formula; symmetry; method; remark; top optical phonon [cm-1]
VSiCSn; P3m1, #156; SevenNet-l3i5 (machine-learned potential); without LO-TO splitting; 900